WC run on monoclinic Nb₄Ru in C2/m, monoclinic, (001) facet, 8.5 Å film (remark: doubtful: it includes the strain energy of another functional's geometry) finished: surface energy σ = 2.81 J/m2
PET-OMAD-S (machine-learned potential) run on orthorhombic Zr₂Ru₃PdSi₃ in Amm2, orthorhombic, (010) facet, 5.4 Å film finished: surface energy σ = 2.52 J/m2
HSE06 run on TaNb5W2 in I4/mmm, (100) surface, 4.6 Å film (remark: doubtful: it includes the strain energy of another functional's geometry) finished: surface energy σ = 2.70 J/m2
GGA-PBEsol run on orthorhombic Pd₅Au in Cmmm, orthorhombic, (010) facet, 11.7 Å film finished: surface energy σ = 1.95 J/m2
r²SCAN run on orthorhombic Co₄Ni in Immm, orthorhombic, (010) facet, 3.5 Å film (remark: doubtful: it includes the strain energy of another functional's geometry) finished: surface energy σ = 2.44 J/m2
HSE06 run on monoclinic La₂C₂O in C2/c, monoclinic, (010) facet, 4.3 Å film (remark: doubtful: it includes the strain energy of another functional's geometry) finished: surface energy σ = 0.83 J/m2
PET-OMAD-S (machine-learned potential) run on tetragonal W₂Mo in I4/mmm, tetragonal, (101) facet, 11.9 Å film finished: surface energy σ = 3.73 J/m2
GGA-PBEsol run on cubic BaSrSi in F4̄3m, cubic, (110) facet, 10.9 Å film finished: surface energy σ = 0.53 J/m2